crystal	space group	system	theory	valence band maximum below the vacuum level [eV]
BaCdBiF	-	(100) film, about 9 Å thick (on the ordered crystal's own axes), with Sb for the outermost Bi	HSE06	3.16
Al2B2P3As	P3m1	(11-20) surface plane, thickness t = 8.8 Å	PBEsol+D3	4.96
GeSi2	I4_1/amd	(110) surface plane, H-terminated 12.4 Å slab	HSE06	5.20
Cs2NiBr5	I4mm	(100) surface, 18.8 Å film	HISS	7.23